Simulation summary

| formula | symmetry | system | functional | result |
|---|---|---|---|---|
| TaTiO₄ | Cmmm | (100) biaxial strain, ε = -0.75% | MACE-MPA-0 (machine-learned potential) | strain-induced change in total energy 1.674 meV/atom; ⟨σ∥⟩ (tension positive) -3.229 GPa |
| Si₂GeO₆ | C222 | (001) biaxial strain, ε = +2.25% | HSE06@PBE | calculated minimum direct energy gap 6.591 eV |